DFT-r2SCAN predicts that the Sr-Pt-Ga compound SrPt<sub>3</sub>Ga<sub>2</sub> (P6/mmm) has a nearest neighbours (Pt–Ga) of 2.56 Å and a nearest neighbours (Sr–Ga) of 3.28 Å.

DFT-r2SCAN predicts that Na4LiPu3O12 (Im-3m) has a nearest neighbours (Pu–O) of 1.88 Å, a nearest neighbours (Li–O) of 2.29 Å and a nearest neighbours (Na–O) of 2.94 Å.

DFT-r2SCAN predicts that the Ca-Cu-Sn compound Ca<sub>3</sub>Cu<sub>2</sub>Sn<sub>3</sub> (Cmcm) has a nearest neighbours (Cu–Sn) of 2.63 Å, a nearest neighbours (Ca–Sn) of 3.19 Å and a nearest neighbours (Ca–Cu) of 3.21 Å.

r2SCAN+U gives Mn<sub>3</sub>Sn(PO<sub>4</sub>)<sub>4</sub> (Pm) a nearest neighbours (P–O) of 1.50 Å, a nearest neighbours (Mn–O) of 1.87 Å and a nearest neighbours (Sn–O) of 2.00 Å.

DFT-r2SCAN predicts that La3CuO6 (Cmc21) has a nearest neighbours (Cu–O) of 1.88 Å and a nearest neighbours (La–O) of 2.34 Å.

DFT-r2SCAN gives the Y-Sc-Pd compound Y<sub>4</sub>ScPd<sub>5</sub> (P4/mmm) a nearest neighbours (Sc–Pd) of 2.88 Å and a nearest neighbours (Y–Pd) of 3.01 Å.

DFT-r2SCAN gives Na<sub>2</sub>AgPtO<sub>4</sub> (sodium silver platinum oxide) (P2/m) a nearest neighbours (Pt–O) of 2.02 Å, a nearest neighbours (Ag–O) of 2.17 Å and a nearest neighbours (Na–O) of 2.33 Å.

DFT-r2SCAN predicts that the Ca-Pd-Sn compound Ca<sub>2</sub>Pd<sub>3</sub>Sn<sub>5</sub> (Cmc2<sub>1</sub>) has a nearest neighbours (Pd–Sn) of 2.66 Å, a nearest neighbours (Ca–Pd) of 2.93 Å and a nearest neighbours (Ca–Sn) of 3.20 Å.